Simulation summary

We ran HSE06 on BaFe2HfO6 (R3) and found that its calculated band-gap energy is 3.4 eV.